Calculated properties

[PBEsol] a-InGaZnO₄ surface at a coverage of 6.9 OH/nm², band of the rock of CH3 bonded to Si (mixed with the antisymmetric Si-C stretch of CH3 bonded to Si; the 2nd highest in wavenumber of 3 such; 2 modes per cell) at the reacting site after the step O-H* + SiMe3(NMe2) → O-SiMe3* + HNMe2, simulation cell of 1.2 nm² (remark: such values missed their lab check in r2SCAN+rVV10; one small patch, and a learned potential made the glass; the product may have lower forms): intensity-weighted mean harmonic frequency = 726 cm^-1
[PBEsol] a-SiO₂ surface at a coverage of 4.1 OH/nm², band of the Mo-Cl stretch of Cl bonded to Mo (one mode per cell) at the reacting site after the step O-H* + (O)2MoCl3* → (O)3MoCl2* + HCl (earlier: MoCl5 binds at O-H and loses Cl as HCl, then the grafted group loses Cl as HCl to another O-H), simulation cell of 1.5 nm² (remark: such values missed their lab check in r2SCAN+rVV10; one small patch, and a learned potential made the glass; the product may have lower forms; less sure, as it couples to atoms that were held): vibrational frequency in the harmonic approximation = 429 cm^-1
[r²SCAN+rVV10] amorphous HfO2 with 6.7 OH per nm², band of the bend of OH bonded to two Hf (the 4th highest in wavenumber of 5 such; one mode per cell) at the reacting site before the step O-H* + MoO2Cl2 → O-MoO2Cl* + HCl, 1.2 nm² cell (remark: such values missed their lab check in r2SCAN+rVV10; one small patch, and a learned potential made the glass): vibrational frequency in the harmonic approximation = 722 cm^-1, harmonic frequency ω of the deuterated analog (D for H) = 527 cm^-1
[rev-vdW-DF2] Ru(0001), with a quarter layer of O in hcp hollows (2×2), band of the symmetric C-H stretch of CH3 bonded to Al (one mode per cell) at the reacting site after the step AlMe3 → AlMe2* + Me*, 1.0 nm² cell (remark: such values missed their lab check in r2SCAN+rVV10; the product may have lower forms): vibrational frequency in the harmonic approximation = 2926 cm^-1
[r²SCAN+rVV10] β-Si₃N₄(0001) with NH₂ and NH coverages of 6.0 and 6.0 nm⁻², band of the umbrella of CH3 bonded to O (2 modes per cell) at the reacting site after the step N-H* + Si(nPr)(OMe)3 → N-Si(nPr)(OMe)2* + MeOH, simulation cell of 1.5 nm² (remark: such values missed their lab check in r2SCAN+rVV10; the product may have lower forms): intensity-weighted mean harmonic frequency = 1468 cm^-1
[rev-vdW-DF2] H-terminated Si(100)-(2×1) (one H per dimer atom), band of the umbrella of CH3 bonded to O (2 modes per cell) at the reacting site after the step Si-H* + SiPh(OMe)3 → Si-SiPh(OMe)2* + MeOH, simulation cell of 1.2 nm² (remark: the product may have lower forms): intensity-weighted mean harmonic frequency = 1418 cm^-1
[RPBE at r²SCAN's lattice] α-Al₂O₃, Si atom occupying an Al lattice site neighboring a C atom occupying an Al lattice site (Si_Al–C_Al), charge -1, C1 symmetry, local vibrational mode: the 2nd highest of 5 (remark: its lab check passed, but had no case like this): vibrational frequency in the harmonic approximation = 1044 cm^-1
[r2SCAN] cubic GaAs, missing As atom neighboring a N atom occupying an As lattice site (v_As–N_As), charge +1, C1 symmetry, local vibrational mode: the 2nd highest of 3 (remark: the cell may be too small): vibrational frequency in the harmonic approximation = 435 cm^-1, harmonic frequency calculated in the 64-atom host supercell with one k-point = 436 cm^-1, harmonic wavenumber after ¹⁴N → ¹⁵N isotopic substitution at the defect N atom = 421 cm^-1